Computed values

tetragonal Ni2PdPt in P4/mmm
functional: r2SCAN
colour CIELAB (L*): 87
colour CIELAB (a*): 1
colour CIELAB (b*): 4
colour CIELAB (C*): 4